{"compound": "ZrSeTe", "space_group": "P-6m2, No. 187", "method": "rev-vdW-DF2", "energy of formation [eV per atom]": -1.0}
{"compound": "PtNiRuTi", "space_group": "P4mm, No. 99", "method": "LAK", "calculated band gap [eV]": 0.0}
{"compound": "TaHfSi", "space_group": "Ima2, No. 46", "method": "optB88-vdW", "density of states within about 0.2 eV of the Fermi level [states/eV per atom]": 0.534}
{"compound": "Sc2BiAlO6", "space_group": "R3", "method": "PBEsol0", "calculated band gap [eV]": 4.3}
{"compound": "HfSi5Ge6", "space_group": "Cm, No. 8", "method": "GGA-PBE", "energy of formation [eV per atom]": 0.2}
{"compound": "Zr3Mo3C4Si2", "space_group": "P-3m1", "method": "r2SCAN+rVV10", "density of states within about 0.4 eV of the Fermi level [states/eV per atom]": 0.460}
{"compound": "alpha-cristobalite GeO2", "space_group": "P41212, No. 92", "method": "SevenNet-0+D3(BJ) (machine-learned potential)", "energy relative to the C2221 structure [meV/atom]": -35.98}
{"compound": "TiZrBa2O6", "space_group": "Fm-3m, No. 225", "system": "(110) biaxial strain, ε = +1.6%", "method": "r²SCAN", "remark": "without LO-TO splitting", "top optical phonon [cm⁻¹]": 755}
{"compound": "TiSnBa2O6", "space_group": "Fm-3m, No. 225", "system": "(001) biaxial strain, ε = +1%", "method": "rigid-ion Morse (force field)", "energy relative to the unstrained cell [meV/atom]": 1.956, "mean in-plane stress, positive in tension [GPa]": 2.301}
{"compound": "AuIn", "space_group": "Pm-3m", "method": "r²SCAN", "density of states within about 0.2 eV of the Fermi level [states/eV per atom]": 0.413, "energy relative to the Cm structure [meV/atom]": 2.45}
{"compound": "Bi2Ru", "space_group": "Pnnm, No. 58", "system": "fixed RuSb2 cell", "method": "r²SCAN", "elastic Debye temperature [K]": 290.3}
{"compound": "Fe2Co3PtNi6", "space_group": "Pm", "system": "-1% biaxial strain in the (010) plane", "method": "GGA-PBEsol", "density of states within about 0.4 eV of the Fermi level [states/eV per atom]": 1.077, "spin polarisation near the Fermi level [%]": -49.83, "largest spin moment on one atom [μB]": 2.724, "energy relative to the unstrained cell [meV/atom]": 1.822, "mean in-plane stress, positive in tension [GPa]": -2.807}
{"compound": "In8SeSTe6", "space_group": "Cmm2, No. 35", "system": "at 3 GPa", "method": "GGA-PBE", "lattice constant a [Å]": 7.022, "lattice constant b [Å]": 11.48, "lattice constant c [Å]": 11.35, "density [g/cm³]": 6.512, "mean distance to the nearest neighbour [Å]": 2.888, "shortest distance from In to its first shell of neighbours [Å]": 2.523}
{"compound": "ordered Hg0.2Zn0.8S", "space_group": "R3m, No. 160", "method": "Stillinger-Weber (force field)", "lowest optical phonon at the zone centre (negative if imaginary) [cm⁻¹]": 38.01}
{"compound": "Ni20Mn2HfP6", "space_group": "Fm-3m, No. 225", "method": "GGA-PBE", "lattice constant a [Å]": 11.08}
{"compound": "MoSTe", "space_group": "R3m, No. 160", "system": "+3.6% biaxial strain in (0001), no Poisson relaxation", "method": "PET-OMat-S+D3(BJ) (machine-learned potential)", "remark": "without LO-TO splitting", "top optical phonon [cm⁻¹]": 396}